{"formula": "C4H10Cl2FeN2", "sg": "No. 15", "xc": "r²SCAN+rVV10", "net magnetic moment μ [μB per atom]": 0.21}
{"formula": "FeReBr7", "sg": "Pc", "xc": "r²SCAN+U+rVV10", "net magnetic moment μ [μB per atom]": 0.22}
{"formula": "Y-Ga-Bi compound Y6GaBi2", "sg": "No. 189", "xc": "r²SCAN+rVV10", "net magnetic moment μ [μB per atom]": 0.66}
{"formula": "NiRhPt2", "sg": "P4/mmm", "xc": "r2SCAN", "net magnetic moment μ [μB per atom]": 0.47}
{"formula": "Ni15O16 (nickel oxide)", "sg": "No. 166", "xc": "r²SCAN+U", "net magnetic moment μ [μB per atom]": 0.13}
{"formula": "TlInNpBr6 (thallium indium neptunium bromide)", "sg": "No. 102", "xc": "r²SCAN+U", "net magnetic moment μ [μB per atom]": 0.00}
{"formula": "Rb2Pu2VSe6 (rubidium plutonium vanadium selenide)", "sg": "No. 12", "xc": "r²SCAN+rVV10", "net magnetic moment μ [μB per atom]": 1.00}
{"formula": "Na4PuMo4O16 (sodium plutonium molybdenum oxide)", "sg": "No. 88", "xc": "r²SCAN+U", "net magnetic moment μ [μB per atom]": 0.16}
{"formula": "La2CoRuSi2 (lanthanum cobalt ruthenium silicide)", "sg": "No. 115", "xc": "r2SCAN", "net magnetic moment μ [μB per atom]": 0.00}
{"formula": "YbAgMo2O8 (ytterbium silver molybdenum oxide)", "sg": "No. 82", "xc": "r2SCAN", "net magnetic moment μ [μB per atom]": 0.08}
{"formula": "Rb3AgCu2Cl8 (rubidium silver copper chloride)", "sg": "No. 12", "xc": "r²SCAN+U+rVV10", "net magnetic moment μ [μB per atom]": 0.00}
{"formula": "Tl2HgUBr8 (thallium mercury uranium bromide)", "sg": "No. 10", "xc": "r²SCAN+U", "net magnetic moment μ [μB per atom]": 0.17}
{"formula": "Nb6Ni7", "sg": "R-3m", "xc": "r2SCAN", "net magnetic moment μ [μB per atom]": 0.00}
{"formula": "CuNi2S4 (copper nickel sulfide)", "sg": "No. 65", "xc": "r2SCAN", "net magnetic moment μ [μB per atom]": 0.00}
{"formula": "Hf-W-Cr compound Hf2WCr3", "sg": "No. 166", "xc": "r2SCAN", "net magnetic moment μ [μB per atom]": 0.01}
{"formula": "Nb6MnAl2", "sg": "P-62m", "xc": "r2SCAN", "net magnetic moment μ [μB per atom]": 0.06}
{"formula": "Ba-Sr-Ca compound Ba4Sr4Ca5", "sg": "No. 87", "xc": "r2SCAN", "net magnetic moment μ [μB per atom]": 0.03}
{"formula": "CsBaZnF6 (cesium barium zinc fluoride)", "sg": "No. 74", "xc": "r2SCAN", "net magnetic moment μ [μB per atom]": 0.00}
{"formula": "Li3MnH7 (lithium manganese hydride)", "sg": "No. 8", "xc": "r2SCAN", "net magnetic moment μ [μB per atom]": 0.00}
{"formula": "La-Sc-Mg compound La2Sc2Mg15", "sg": "No. 166", "xc": "r2SCAN", "net magnetic moment μ [μB per atom]": 0.08}
{"formula": "PbVTeO6", "sg": "No. 163", "xc": "r2SCAN", "net magnetic moment μ [μB per atom]": 0.00}
{"formula": "Rb2WF6 (rubidium tungsten fluoride)", "sg": "No. 164", "xc": "r²SCAN+U", "net magnetic moment μ [μB per atom]": 0.22}
{"formula": "Mg-Zr-Ag compound Mg5ZrAg4", "sg": "No. 123", "xc": "r2SCAN", "net magnetic moment μ [μB per atom]": 0.00}
{"formula": "Cs2CdCrS4 (cesium cadmium chromium sulfide)", "sg": "No. 70", "xc": "r²SCAN+rVV10", "net magnetic moment μ [μB per atom]": 0.00}